[DFT-r2SCAN] OsAl [Pm-3m], free-standing 0.42 nm thick (110) film, 2 atomic layers (remark: not checked against measurements): excess energy over the bulk crystal (0 K) = 1.078 eV/atom, excess energy per nominal surface area (0 K) = 2.72 J/m²
[DFT-r2SCAN] titanium [P63/mmc, #194], free-standing 1.39 nm thick (0001) film, 6-layer slab (remark: not checked against measurements; magnetic here, unlike the bulk, perhaps spuriously): excess energy over the bulk crystal (0 K) = 0.308 eV/atom, excess energy per nominal surface area (0 K) = 1.98 J/m²
[r2SCAN on rescaled PBEsol geometries] cobalt metal [Fm-3m, #225], free-standing 0.87 nm diameter [110] nanowire, 14 atoms per unit cell (remark: not checked against measurements): excess energy over the bulk crystal (0 K) = 0.820 eV/atom, excess energy per nominal surface area (0 K) = 2.67 J/m²
[DFT-r2SCAN] ScAl [Pm-3m, #221], free-standing 1.32 nm diameter [100] nanowire, modeled as a periodic Al12Sc12 cell of 24 atoms (remark: not checked against measurements; magnetic here, unlike the bulk, perhaps spuriously): excess energy over the bulk crystal (0 K) = 0.559 eV/atom, excess energy per nominal surface area (0 K) = 1.54 J/m²
[DFT-r2SCAN] TaC [Fm-3m], free-standing 1.16 nm thick (111) film, 9 atomic layers, both faces Ta-terminated (remark: not checked against measurements): excess energy over the bulk crystal (0 K, surplus atoms referred to Ta metal) = 0.245 eV/atom, excess energy per nominal surface area (0 K, surplus atoms referred to Ta metal) = 2.04 J/m²
[DFT-r2SCAN] Al3Ir [P63/mmc, #194], free-standing 0.64 nm thick (11-20) film, 3-layer slab (remark: not checked against measurements): excess energy over the bulk crystal (0 K) = 0.440 eV/atom, excess energy per nominal surface area (0 K) = 1.48 J/m²
[PBEsol on rescaled r2SCAN geometries] Al3Hf [I4/mmm, #139], free-standing 1.15 nm diameter [100] nanowire, D0₂₂ phase, 24 atoms per 1D unit cell, Al18Hf6 (remark: not checked against measurements; partly reconstructed from the ideal cut): excess energy over the bulk crystal (0 K) = 0.795 eV/atom, excess energy per nominal surface area (0 K) = 2.16 J/m²
[RPBE on rescaled r2SCAN geometries] metallic silver [Fm-3m, #225], free-standing 2.29 nm diameter [110] nanowire, 69 atoms per unit cell (remark: not checked against measurements): excess energy over the bulk crystal (0 K) = 0.121 eV/atom, excess energy per nominal surface area (0 K) = 0.61 J/m²
[DFT-r2SCAN] Al2Sc [Fd-3m, #227], free-standing 2.4 nm thick (111) film, 21-atomic-layer slab, Al-terminated on both sides, unrelaxed spacing of 1.64 Å to the subsurface Sc layer (remark: not checked against measurements): excess energy over the bulk crystal (0 K, surplus atoms referred to Al metal) = 0.092 eV/atom, excess energy per nominal surface area (0 K, surplus atoms referred to Al metal) = 0.98 J/m²
[PBEsol on rescaled r2SCAN geometries] titanium disilicide [Cmcm, #63], free-standing 4.96 nm thick (010) film, 36-atomic-layer slab, Si-terminated on both sides, unrelaxed spacing of 1.99 Å to the subsurface Ti layer (remark: not checked against measurements): excess energy over the bulk crystal (0 K, surplus atoms referred to diamond Si) = 0.061 eV/atom, excess energy per nominal surface area (0 K, surplus atoms referred to diamond Si) = 1.72 J/m²
[RPBE on rescaled r2SCAN geometries] zirconium disilicide [Cmcm, #63], free-standing 0.84 nm diameter [001] nanowire, modeled as a periodic Zr4Si8 cell of 12 atoms (remark: not checked against measurements): excess energy over the bulk crystal (0 K) = 0.885 eV/atom, excess energy per nominal surface area (0 K) = 1.75 J/m²
[DFT-r2SCAN] Pt2Si [I4/mmm], free-standing 1.29 nm thick (001) film, 9 atomic layers, both faces Si-terminated (remark: not checked against measurements): excess energy over the bulk crystal (0 K, surplus atoms referred to diamond Si) = 0.167 eV/atom, excess energy per nominal surface area (0 K, surplus atoms referred to diamond Si) = 1.11 J/m²
[DFT-r2SCAN] ZrN [Fm-3m], free-standing 1.13 nm thick (110) film, 7 atomic layers (remark: not checked against measurements; magnetic here, unlike the bulk, perhaps spuriously): excess energy over the bulk crystal (0 K) = 0.362 eV/atom, excess energy per nominal surface area (0 K) = 2.74 J/m²
[PBEsol on rescaled r2SCAN geometries] Pt2Al3 [P-3m1, #164], free-standing 1.17 nm thick (10-10) film, 10 atomic layers, symmetric Al termination (remark: not checked against measurements): excess energy over the bulk crystal (0 K, surplus atoms referred to Al metal) = 0.242 eV/atom, excess energy per nominal surface area (0 K, surplus atoms referred to Al metal) = 1.42 J/m²
[PBEsol on rescaled r2SCAN geometries] Al3Ti [I4/mmm], free-standing 1.29 nm diameter [100] nanowire, D022 structure, 32 atoms per repeat, as Al24Ti8 (remark: not checked against measurements): excess energy over the bulk crystal (0 K) = 0.649 eV/atom, excess energy per nominal surface area (0 K) = 2.15 J/m²
[DFT-r2SCAN] niobium monoarsenide [I41md, #109], free-standing 1.65 nm diameter [100] nanowire, modeled as a periodic Nb21As21 cell of 42 atoms (remark: not checked against measurements; partly reconstructed from the ideal cut; magnetic here, unlike the bulk, perhaps spuriously): excess energy over the bulk crystal (0 K) = 0.523 eV/atom, excess energy per nominal surface area (0 K) = 1.95 J/m²